Computed values

According to r2SCAN + harmonic transition-state theory, an As DB (AsGaIn back-bonded) near Al$_2$O$_3$/In$_{0.5}$Ga$_{0.5}$As(001) with As termination (1.4 Å into the In0.5Ga0.5As from interface 2, the lower As-terminated (001) face of In0.5Ga0.5As against Al2O3, total charge 0, reaction: As• + NH3 → As-NH2 + H) (remark: one path at one site in one model; the bonds that change differ from those named; the released atom ends up bonded, not free; only H's modes are counted, with one too many at the saddle; no tunnelling; not checked against measurements) has a ratio of forward rate constants for H and D, k$_f$(H)/k$_f$(D), at 125 °C of 3.4 and a ratio of forward rate constants for H and D, k$_f$(H)/k$_f$(D), at 400 °C of 1.8.
At the r2SCAN + harmonic transition-state theory level, an O vacancy near the interface in HfO$_2$/SiO$_2$/Si(001) (0.4 Å into the amorphous SiO2 from interface 3, the second interface of SiO2 with HfO2, total charge +1, reaction: H in the O vacancy → the vacancy + H on a nearby anion) (remark: one path at one site in one model; only H's modes are counted; no tunnelling; not checked against measurements) shows a ratio of forward rate constants for H and D, k$_f$(H)/k$_f$(D), at 125 °C of 2.2, a ratio of forward rate constants for H and D, k$_f$(H)/k$_f$(D), at 400 °C of 1.7, a k$_H$/k$_D$ for the reverse reaction at 125 °C of 3.7 and a k$_H$/k$_D$ for the reverse reaction at 400 °C of 2.3.
At the r2SCAN + harmonic transition-state theory level, oxygen vacancy near the a-SiO$_2$/a-InGaZnO$_4$ interface (model 2) (5.4 Å into the amorphous SiO2 from interface 1, total charge +1, reaction: Si-H-Si → Si-Si + H on a nearby anion) (remark: one path at one site in one model; only H's modes are counted; no tunnelling; not checked against measurements) shows a ratio of forward rate constants for H and D, k$_f$(H)/k$_f$(D), at 125 °C of 2.1 and a ratio of forward rate constants for H and D, k$_f$(H)/k$_f$(D), at 400 °C of 1.7.
At the r2SCAN + harmonic transition-state theory level, near-interface oxygen vacancy in a-Al$_2$O$_3$/a-InGa$_3$Zn$_2$O$_8$ (0.8 Å into the amorphous InGa3Zn2O8 from interface 2, total charge +1, reaction: H in the O vacancy → the vacancy + H on a nearby anion) (remark: one path at one site in one model; only H's modes are counted; no tunnelling; not checked against measurements) shows a ratio of forward rate constants for H and D, k$_f$(H)/k$_f$(D), at 125 °C of 1.7, a ratio of forward rate constants for H and D, k$_f$(H)/k$_f$(D), at 400 °C of 1.5, a k$_H$/k$_D$ for the reverse reaction at 125 °C of 4.6 and a k$_H$/k$_D$ for the reverse reaction at 400 °C of 2.6.
At the r2SCAN + harmonic transition-state theory level, an O vacancy near the interface of SiO2 on Si(001) (model 2) (1.4 Å into the Si from interface 1, total charge 0, reaction: Si-Si + HF → Si-F + H-Si) (remark: one path at one site in one model; may include a change elsewhere in the stack; only H's modes are counted; no tunnelling; not checked against measurements) shows a ratio of forward rate constants for H and D, k$_f$(H)/k$_f$(D), at 125 °C of 5.0, a ratio of forward rate constants for H and D, k$_f$(H)/k$_f$(D), at 400 °C of 2.7, a k$_H$/k$_D$ for the reverse reaction at 125 °C of 2.5 and a k$_H$/k$_D$ for the reverse reaction at 400 °C of 1.9.
According to r2SCAN + harmonic transition-state theory, a silicon dangling bond backed by two Si and one Ge near the interface of SiO$_2$ on Si$_{0.75}$Ge$_{0.25}$(110) biaxially strained to Si (0.8 Å into the Si0.75Ge0.25 from interface 2, total charge 0, reaction: Si• + H2 → Si-H + H) (remark: one path at one site in one model; the released atom ends up bonded, not free; only H's modes are counted; no tunnelling; the same calculation in HSE06 missed its lab check) has a ratio of forward rate constants for H and D, k$_f$(H)/k$_f$(D), at 125 °C of 4.2, a ratio of forward rate constants for H and D, k$_f$(H)/k$_f$(D), at 400 °C of 2.8, a k$_H$/k$_D$ for the reverse reaction at 125 °C of 3.5 and a k$_H$/k$_D$ for the reverse reaction at 400 °C of 2.2.
According to r2SCAN + harmonic transition-state theory, the •Si≡N3 defect near the interface of Si$_3$N$_4$ on polar-face GaN (5.1 Å into the amorphous Si3N4 from interface 2, the N face, (000-1), of GaN against Si3N4, total charge 0, reaction: Si-H + H′2 → Si-H′ + HH′) (remark: one path at one site in one model; a route with other bond changes is lower; only H's modes are counted; no tunnelling; not checked against measurements) has a ratio of forward rate constants for H and D, k$_f$(H)/k$_f$(D), at 125 °C of 2.4, a ratio of forward rate constants for H and D, k$_f$(H)/k$_f$(D), at 400 °C of 1.8, a k$_H$/k$_D$ for the reverse reaction at 125 °C of 2.4 and a k$_H$/k$_D$ for the reverse reaction at 400 °C of 1.8.
According to r2SCAN + harmonic transition-state theory, an unsaturated bond on a C atom bonded to three Si atoms, close to the interface of SiO$_2$ on 4H-SiC(11$\bar{2}$0) (0.8 Å into the 4H-SiC from interface 1, total charge 0, reaction: C• + H2 → C-H + H) (remark: one path at one site in one model; only H's modes are counted; no tunnelling; the same calculation in HSE06 missed its lab check) has a ratio of forward rate constants for H and D, k$_f$(H)/k$_f$(D), at 125 °C of 4.4, a ratio of forward rate constants for H and D, k$_f$(H)/k$_f$(D), at 400 °C of 2.8, a k$_H$/k$_D$ for the reverse reaction at 125 °C of 2.6 and a k$_H$/k$_D$ for the reverse reaction at 400 °C of 2.0.